Computed values

We ran r2SCAN meta-GGA on a Ga atom (bonded to 4 O; 2.48 Å from the defect) at interstitial H (charge -1; as a hydroxyl; nearest metals Zn at 2.4 Å, Ga at 2.5 Å, Ga at 2.5 Å, In at 2.7 Å and Zn at 3.2 Å) in amorphous InGaZnO4 (remark: not checked against measurements; a learned potential made the glass; metals trap two of the electrons, and in HSE06 such forms are almost never as stable as charge +1; includes a lasting rearrangement of the glass; without the cell's charged background, about 0.2 eV higher per unit of positive charge; with the core hole its sign may differ) and found that its initial-state ΔBE(Ga 1s) vs. the Ga mean in the defect-free film is -0.09 eV and its initial-state ΔBE(Ga 1s) vs. the same atom without the defect is -0.16 eV.